Q: What does HSE06 + spin-orbit coupling give for the junction between SiGe (Ge content 65.625%) and silicon, strained to Si₀.₈₇₅Ge₀.₁₂₅ (001)?
A: The electron barrier from the first layer into the second is -0.312 eV, the hole barrier from the first layer into the second is 0.629 eV, the calculated first layer's gap is 0.729 eV and the calculated second layer's gap is 1.05 eV.